Computed values

orthorhombic VOBr2 (No. 71), atomically thin sheet, 2L
functional: r²SCAN+D3(BJ)
VBM depth below vacuum: 6.65 eV

cubic TiMo2Al (110) (No. 216), 8.8 Å slab
functional: DFT (r2SCAN)
DOS within ~0.2 eV of EF: 0.679 states/eV per atom

tetragonal Zr2Ir2NiCuAl2 (No. 115), neutral Ni antisite on the Al site, supercell of 32 atoms
functional: HSEsol
DOS within ~0.4 eV of EF: 0.503 states/eV per atom

orthorhombic Ca2MgO3 (001) (No. 71), 14.6 Å slab
functional: GW (G0W0 from PBEsol)
remark: doubtful
calculated minimum vertical band gap: 3.695 eV

1T-CrTe2 (No. 164), atomically thin sheet, 3L
functional: rev-vdW-DF2
magnetization M: 0.81 Bohr magnetons per atom

hexagonal ordered Mg0.75Cd0.25B2 (No. 191)
functional: SevenNet-0 (machine-learned potential)
stiffness matrix element C44: 19.51 GPa
highest zone-center phonon frequency of the computed cell: 777.9 cm⁻¹
alloy formation enthalpy from the P6/mmm parent compounds MgB2 and CdB2: -3.598 meV per atom
Poisson's ratio (Hill): 0.340

LaZn3N3 (P63/mmc), Al substituting for Zn (4-fold site), 1 in 18
functional: hybrid DFT (HSE06)
remark: doubtful: it includes the strain energy of another functional's geometry
ΔE_sub: -1.39 eV

hexagonal NaBa3Ru2O9 (No. 194), Sb atom occupying a Ru lattice site, on 1 of 4 sublattice sites
functional: r²SCAN+rVV10
remark: not the ground state; doubtful: it includes the strain energy of another functional's geometry
ΔE_sub: -1.23 eV